Computed values

When a vacancy of Hf in HfO2 (Pca21) (charge -3, spin 1/2, about C1 symmetry, nucleus: Hf with 7 O at 2.02 to 2.24 Å, 2.11 Å from the atom with the most spin) is calculated with DD-PBE0 on HSE06 geometries (remark: this charge is never the stable one; the electron may be partly the host's own; the isotropic part lacks core polarization), the isotropic component of the ¹⁷⁷Hf hyperfine tensor is -20.5 MHz and the dipolar ¹⁷⁷Hf hyperfine coupling constant T (A∥ = a_iso + 2T) is 1.06 MHz.